Crystal; Space group; Case; Theory; Remark; Result
SnGe5S3Te3; Cm, monoclinic; -; HSE; -; calculated direct gap Eg,dir 0.541 eV
SrHfSe3 (strontium hafnium selenide); Amm2, orthorhombic; in the BaHfSe3 lattice; GGA-PBEsol; doubtful: the gap is so narrow that the bands may be crossed or inverted; calculated direct gap Eg,dir 0.741 eV
MgCdSSe; R3m, rhombohedral; uniaxial strain ∥ [0001]: +1.5%; HSE; -; "calculated direct gap Eg,dir 2.124 eV; E_strain 1.256 meV atom⁻¹; uniaxial normal stress (compression negative) 1.051 GPa"
CdNb2O6 (cadmium metaniobate); C2/m, monoclinic; (001) biaxial strain, ε = -3.6%; HSE; -; "calculated direct gap Eg,dir 4.925 eV; median optical transition energy 9.197 eV"